* half-Heusler PbAuY: HSE06 hybrid DFT theoretical band gap 0.0 eV
* 3-fold V_O beside both dopants in (Sn, Sc) co-doped polar HfO2 with Δμ(O) = −2 eV: HSE06 hybrid DFT depth of the first electron 3.12 eV, optical depth of the first electron 4.61 eV, correlation energy U -0.279 eV